DFT results

Ga(NH2OH)2(H2O)4³⁺ (aq), octahedral, singlet, ligand bound by 2 O on N, protonated at amine N ×2; ligand, in any protonation state: hydroxylamine by ωB97M-V/SMD//B3LYP-D4 with no outer waters → energy of the highest occupied molecular orbital -11.424 eV, E(LUMO) (may correspond to a diffuse state) 0.182 eV, continuum solvation energy -1843.9 kJ/mol, μ (center-of-mass origin) 9.01 D
[Zr(NCS)(OH)3(H2O)2](aq), distorted octahedral, singlet, ligand bound by 1 N; ligand, in any protonation state: thiocyanate by ωB97M-V/SMD//B3LYP-D4 with no outer waters → energy of the highest occupied molecular orbital -8.899 eV, E(LUMO) (may correspond to a diffuse state) 0.521 eV, continuum solvation energy -173.0 kJ/mol, net dipole moment 14.63 D